DFT results

[transition-state theory on rev-vdW-DF2//r2SCAN+rVV10 (no better than guessing on published processes)] Si(100)-(2×1), with one H on each dimer atom versus amorphous SiO2 with 4.1 OH per nm², initial uptake of tricarbonyl(trimethylenemethane)ruthenium after the inhibitor trimethoxy(propyl)silane (100 Pa; a layer with a one-molecule gap in each cell wherever it stays), precursor at 10 Pa (remark: this method missed its lab check on sticking probabilities; first steps on ideal surfaces, not a film's selectivity; one patch of a glass that a learned potential made; the limits are for a further step that takes 1 s or no time; the reference surface relaxed to a lower form; the slab has a lower form; this approach missed its lab check on selectivity; uptake on H-terminated Si is rough): lower limit of log₁₀[r_uptake(H-terminated Si)/r_uptake(SiO2)] at 250 °C = -6.9, lower limit of log₁₀[r_uptake(H-terminated Si)/r_uptake(SiO2)] at 350 °C = -6.5, log₁₀ of the H-terminated Si to SiO2 uptake-rate ratio at 250 °C (upper limit) = -4.6, log₁₀ of the H-terminated Si to SiO2 uptake-rate ratio at 350 °C (upper limit) = -1.4